First-principles data

| Compound | Symmetry | Case | Method | Remark | Result |
|---|---|---|---|---|---|
| amorphous oxide of In and Ga in the atomic ratio 2:1 | - | O atom (bonded to 2 In and 1 Ga at 1.90 to 2.14 Å), sample 5, generated by quenching, no defect introduced | HSE06 on r²SCAN geometries | such values missed their lab check; a learned potential made the glass | C_Q (e²qQ/h) of ¹⁷O 5.80 MHz |
| bare AlAs (110) surface | - | reaction As(CH3)3(g) → As(CH3)2* + CH3* (dissociative adsorption; As(CH3)2 goes to the As atom and CH3 to the Al atom) at two bonded surface atoms (bare Al and bare As), simulation cell of area 1.36 nm² | r²SCAN+rVV10 | - | arsenic-arsenic distance at the transition state for the bond the reaction forms 3.27 Å; TS bond length of the new C-Al bond 2.05 Å; saddle-point distance R(As···C) of the bond broken in the reaction 2.84 Å |
| monoclinic HfO2 | P21/c | Nb on Hf's site next to Si on Hf's site, net spin 0 μB at charge +1 and 1 μB at charge 0 | r2SCAN meta-GGA | this method missed its lab check | (+/0) level relative to the valence band maximum 3.43 eV; (+/0) level's depth below the conduction band minimum 1.16 eV |
| Si0.5Ge0.5(100)-2×1 capped with one H per dimer atom | - | etch step Cl2(g) → Cl (on a further Ge) + Cl (on a further Si), with the surface's Si-Ge parted (the first reaction of Cl2 near the Si-Ge dimer bond of (*Ge)2(*GeH)SiH), near the site: one Ge atom starts bonded to H at 1.54, Si at 2.40, Si at 2.41, Si at 2.44 Å, 1.22 nm² cell | HSE06-D3(BJ)//r²SCAN+rVV10 | r2SCAN+rVV10 missed its lab check on barriers; another bond may react more easily; one random arrangement of the alloy | activation energy from the adsorbed state 0.47 eV; ETS relative to the separated reactants 0.23 eV; reverse activation energy 3.50 eV; overall barrier (largest rise from any state to a later one) 0.47 eV |
| BP (F-43m) with a substitutional oxygen concentration of 1.3×10²¹ cm⁻³ (3.12% of the phosphorus sublattice) | - | periodic doping, neutral charge state, lattice vectors held at pristine r2SCAN values, 3m symmetry at the dopant, SOC off | TASK on r²SCAN geometries | not checked against measurements | rms electron–defect scattering matrix element of the dopant multiplied by supercell volume Ω, for q = 0.69 Å⁻¹ at 0.04 eV from the conduction band edge 91 eV Å³ |
| hydroxylated α-Al2O3(0001), with 15.3 bridging OH per nm² | - | reaction O-H* + YCp3 → O-Y(C5H5)2* + CpH (first ligand exchange), simulation cell of area 1.37 nm² | rev-vdW-DF2//r²SCAN+rVV10 | not checked against measurements; a ligand has slipped in that state | adsorption energy E_ads of the reactant (negative = exothermic) -0.84 eV |
| Ga in place of one Si atom 3.4 Å below the Si/Ti-terminated TiSi(210) surface | - | axes b < c < a | RPBE on rescaled rev-vdW-DF2 geometries | the same calculation in rev-vdW-DF2 missed its lab check on pure metals | energy change on replacing one silicon atom with gallium drawn from gaseous GaH3 less 3/2 H2, the removed atom going to solid silicon -0.43 eV; seg. energy (ref. like site at depth 5.0 Å, negative favors this site) 0.08 eV |
| trimolybdenum silicide (Mo3Si) | Pm-3n | Hf_Mo | r2SCAN meta-GGA | - | Hf Bader charge 1.23 e; local magnetic moment on Hf 0 μB; defect relaxation volume 4.6 Å3; shortest Hf-Mo interatomic distance 2.49 Å; shortest Hf-Si interatomic distance 2.75 Å |
| β-Si3N4(0001) with 6.0 NH2 and 6.0 NH per nm² | - | band of the bend of NH bonded to two Si (mixed with the antisymmetric Si-N stretch of NH bonded to two Si; the higher in wavenumber of 2 such; one mode per cell) at the reacting site before the step N-HfCl(NH2)2* + NH3 → N-Hf(NH2)3* + HCl (earlier: HfCl4 binds at N-H and loses Cl as HCl, then NH3 replaces the grafted group's Cl with NH2, releasing HCl (twice)), 1.5 nm² cell | rev-vdW-DF2 | not checked against measurements | integrated IR absorption intensity per cell, polarised along the surface normal 3.4 km/mol |
| Ta2AlC | P63/mmc | Li diffusion by exchange with a vacancy, on the Al sublattice, in a pair with one Al vacancy | r2SCAN meta-GGA | - | Li magnetic moment in the lowest-energy configuration 0 μB; relaxation volume in the lowest-energy state 0.6 Å3; closest Li-Ta contact in the lowest-energy structure 2.86 Å; closest Li-Al contact in the lowest-energy structure 3.00 Å |
| wurtzite-structure ZnO with 25% of its cation sites occupied by Be | - | (0001) film, +3% biaxial strain, Zn36Be12O48 SQS cell, homogeneous polarization switching via the h-BN-like structure | r²SCAN+rVV10 | - | transition-state volume per cation 20.61 Å3; c/a (TS) 1.478; theoretical band gap Eg (at the transition state) 2.18 eV |
| an extra Co atom in amorphous Nb2O5 | - | Fermi level at mid-gap | PBEsol on r²SCAN geometries | not checked against measurements; a learned potential made the glass; this method may prefer other sites | equilibrium charge state 3 e |